1. gas-phase reaction Fe(vtms)(CO)4 → Fe(vtms)(CO)3 + CO, vtms: vinyltrimethylsilane: a collision-limit estimate on CCSD(T)//PBE0-D3(BJ) (remark: not checked against measurements; a ground state's spin is unsure; a large T1 diagnostic) upper limit of log10 k∞ (k∞ in s⁻¹) at 200 °C 4.1, upper limit of log10 k∞ (k∞ in s⁻¹) at 300 °C 6.5, upper limit of log10 k∞ (k∞ in s⁻¹) at 400 °C 8.1
2. the gas-phase reaction [Mo(OH)5]2 → 2 Mo(OH)5: a collision-limit estimate on ωB97M-V//PBE0-D3(BJ) (remark: not checked against measurements; a ground state's spin is unsure; at the collision or kT/h limit) upper limit of log10 k∞ (k∞ in s⁻¹) at 300 °C 13.1
3. gas-phase reaction AlH2Et → AlHEt + H: a collision-limit estimate on ωB97M(2)//PBE0-D3(BJ) (remark: not checked against measurements) upper limit of log10 k∞ (k∞ in s⁻¹) at 200 °C -22.7, upper limit of log10 k∞ (k∞ in s⁻¹) at 300 °C -15.8, upper limit of log10 k∞ (k∞ in s⁻¹) at 400 °C -11.0
4. the gas-phase reaction Ag(hfac)(C2Me2) → Ag(hfac) + butyne, C2Me2: 2-butyne, butyne: 2-butyne, hfac: hexafluoroacetylacetonato: a collision-limit estimate on ωB97M-V//PBE0-D3(BJ) (remark: not checked against measurements) upper limit of log10 k∞ (k∞ in s⁻¹) at 200 °C 6.7, upper limit of log10 k∞ (k∞ in s⁻¹) at 300 °C 8.7, upper limit of log10 k∞ (k∞ in s⁻¹) at 400 °C 10.1
5. gas-phase reaction TiCp2H2 → TiCp2H + H: a collision-limit estimate on ωB97M(2)//PBE0-D3(BJ) (remark: not checked against measurements) upper limit of log10 k∞ (k∞ in s⁻¹) at 200 °C -9.0, upper limit of log10 k∞ (k∞ in s⁻¹) at 300 °C -4.5, upper limit of log10 k∞ (k∞ in s⁻¹) at 400 °C -1.4
6. gas-phase reaction Rh(hfac)(cod) → Rh(hfac) + cod, cod: 1,5-cyclooctadiene, hfac: hexafluoroacetylacetonato: a collision-limit estimate on r²SCAN-D4//PBE0-D3(BJ) (remark: not checked against measurements; the functionals disagree widely; a ground state's spin is unsure) upper limit of log10 k∞ (k∞ in s⁻¹) at 200 °C -23.3, upper limit of log10 k∞ (k∞ in s⁻¹) at 300 °C -15.4, upper limit of log10 k∞ (k∞ in s⁻¹) at 400 °C -9.9
7. the gas-phase reaction Nb(iBu)Cl4 → NbCl4 + iBu: a collision-limit estimate on ωB97M-V//PBE0-D3(BJ) (remark: not checked against measurements) upper limit of log10 k∞ (k∞ in s⁻¹) at 200 °C 4.0, upper limit of log10 k∞ (k∞ in s⁻¹) at 300 °C 6.9, upper limit of log10 k∞ (k∞ in s⁻¹) at 400 °C 8.9
8. the gas-phase reaction ZrCp2(OiPr)2 → ZrCp2(OiPr) + OiPr: a collision-limit estimate on r²SCAN-D4//PBE0-D3(BJ) (remark: not checked against measurements) upper limit of log10 k∞ (k∞ in s⁻¹) at 200 °C -21.6, upper limit of log10 k∞ (k∞ in s⁻¹) at 300 °C -14.2, upper limit of log10 k∞ (k∞ in s⁻¹) at 400 °C -9.0
9. gas-phase reaction Sn(GeH3)Cl3 → SnCl3 + GeH3: a collision-limit estimate on CCSD(T)//PBE0-D3(BJ) (remark: not checked against measurements) upper limit of log10 k∞ (k∞ in s⁻¹) at 200 °C -10.6, upper limit of log10 k∞ (k∞ in s⁻¹) at 300 °C -5.5, upper limit of log10 k∞ (k∞ in s⁻¹) at 400 °C -2.0
10. gas-phase reaction Pt(CO)3(PH3) → Pt(CO)2(PH3) + CO: a collision-limit estimate on ωB97M-V//PBE0-D3(BJ) (remark: not checked against measurements) upper limit of log10 k∞ (k∞ in s⁻¹) at 200 °C 12.9
11. gas-phase reaction AlMe3(NHMe2) → AlMe3 + HNMe2: a collision-limit estimate on CCSD(T)//PBE0-D3(BJ) (remark: not checked against measurements) upper limit of log10 k∞ (k∞ in s⁻¹) at 200 °C 5.6, upper limit of log10 k∞ (k∞ in s⁻¹) at 300 °C 7.8, upper limit of log10 k∞ (k∞ in s⁻¹) at 400 °C 9.3
12. gas-phase reaction ScCl2(SMe) → ScCl2 + SMe: a collision-limit estimate on CCSD(T)//PBE0-D3(BJ) (remark: not checked against measurements) upper limit of log10 k∞ (k∞ in s⁻¹) at 200 °C -21.6, upper limit of log10 k∞ (k∞ in s⁻¹) at 300 °C -14.7, upper limit of log10 k∞ (k∞ in s⁻¹) at 400 °C -9.8
13. gas-phase reaction ZnMe2(py) → ZnMe2 + pyridine, py: pyridine: a collision-limit estimate on ωB97M-V//PBE0-D3(BJ) (remark: not checked against measurements; at the collision or kT/h limit) upper limit of log10 k∞ (k∞ in s⁻¹) at 200 °C 13.0
14. gas-phase reaction [Nb(OEt)5]2 → 2 Nb(OEt)5: a collision-limit estimate on ωB97M(2)//PBE0-D3(BJ) (remark: not checked against measurements) upper limit of log10 k∞ (k∞ in s⁻¹) at 200 °C 4.9, upper limit of log10 k∞ (k∞ in s⁻¹) at 300 °C 7.8, upper limit of log10 k∞ (k∞ in s⁻¹) at 400 °C 9.9
15. gas-phase reaction V(nPr)Cl3 → VCl3 + nPr: a collision-limit estimate on ωB97M-V//PBE0-D3(BJ) (remark: not checked against measurements; unsure, as CCSD(T) disagrees) upper limit of log10 k∞ (k∞ in s⁻¹) at 200 °C 2.1, upper limit of log10 k∞ (k∞ in s⁻¹) at 300 °C 5.2, upper limit of log10 k∞ (k∞ in s⁻¹) at 400 °C 7.3
16. gas-phase reaction InCl2(NHtBu) → InCl2 + NHtBu: a collision-limit estimate on PBE0-D3(BJ) (remark: not checked against measurements) upper limit of log10 k∞ (k∞ in s⁻¹) at 200 °C -8.2, upper limit of log10 k∞ (k∞ in s⁻¹) at 300 °C -3.3, upper limit of log10 k∞ (k∞ in s⁻¹) at 400 °C 0.1